{"formula": "NiGeO3", "sg": "R-3", "case": "R-3 order with 25% unlike pairs", "xc": "N12", "maximum spin magnetic moment on a single atom [Bohr magnetons]": 1.518}
{"formula": "orthorhombic VTi₃O₈", "sg": "Immm, no. 71", "case": "cell parameters taken from HfTi₃O₈", "xc": "GGA-PBEsol", "mean density of states in a window of roughly ±0.4 eV centred on EF [states/eV per atom]": 0.308, "spin polarisation of the electronic states near the Fermi level [%]": 86.88, "maximum spin magnetic moment on a single atom [Bohr magnetons]": 0.773}
{"formula": "CrHfF6", "sg": "I4/mmm", "xc": "N12", "remark": "doubtful", "effective mass of electrons [mₑ]": 1.58}
{"formula": "Zn2Hg2STe3", "sg": "P3m1", "xc": "TM", "formation energy from the elements [eV/atom]": -0.2}
{"formula": "rhombohedral ZnCd₆", "sg": "R-3, no. 148", "xc": "SevenNet-l3i5 (machine-learned potential)", "formation energy from the elements [eV/atom]": 0.0}
{"formula": "triclinic InAlCs₂C₄O₁₂", "sg": "P-1, no. 2", "case": "cell parameters taken from Cs₂AlGaC₄O₁₂", "xc": "HSE", "effective mass of electrons [mₑ]": 1.00}
{"formula": "monoclinic SnAgSr₂", "sg": "P2₁/m, no. 11", "xc": "GGA-PBEsol", "Debye characteristic temperature from elastic data [K]": 187.1}
{"formula": "In7N3Sb2As2", "sg": "P1", "case": "at 2 GPa", "xc": "r²SCAN", "ΔV/V [%]": -2.514}
{"formula": "Hf2Sn3S4Se6", "sg": "P3m1", "xc": "DFT-LDA", "remark": "doubtful: it includes the strain energy of another functional's geometry", "formation energy from the elements [eV/atom]": -0.9}
{"formula": "rhombohedral Al₉NiMoTa", "sg": "R3, no. 146", "xc": "PBEsol+DMFT", "long-time d-shell moment in the paramagnet (maximum over sites) [Bohr magnetons]": 0.091, "largest unscreened (instantaneous) d-shell local moment [Bohr magnetons]": 1.733, "quasiparticle mass enhancement factor m*/mb": 1.086}
{"formula": "rhombohedral CaAsO₃", "sg": "R-3, no. 148", "xc": "r²SCAN", "effective mass of electrons [mₑ]": 0.40}
{"formula": "monoclinic Al₅N₃As₂", "sg": "C2, no. 5", "xc": "GGA-PBEsol", "remark": "without LO-TO splitting", "top zone-centre optical mode [cm⁻¹]": 624}